- LiGeSiN3 (No. 8): LDA CBM effective mass 0.45 mₑ
- GeBiSbTe4 (No. 160), isolated sheet, 2 monolayers: LDA cleaving energy 0.28 J/m²